{"formula": "SiMe3(NMe2) adsorbed on fluorinated wurtzite ZnO(0001), with 5.6 bridging F per nm²", "case": "molecular adsorption, coverage 0.92 nm⁻²", "xc": "ωB97M-V//r2SCAN+rVV10", "remark": "not checked against measurements; the slab has an unscreened polarization field; a bond of the surface opens", "adsorption energy (negative if bound) [eV]": -1.47}
{"formula": "cubic GaAs", "case": "Sn replacing Ga neighboring an As vacancy defect, charge 0, atom: Sn with 3 As at 2.68 to 2.72 Å, part of the defect", "xc": "PBEsol ΔSCF on r2SCAN geometries", "remark": "such values missed their lab check, which had only other elements; one k-point can split like atoms by about 0.3 eV; less sure, as charge may have moved towards the hole", "core-level Sn 3d binding-energy shift (relative to Sn on Ga's site at charge +1) [eV]": -1.00}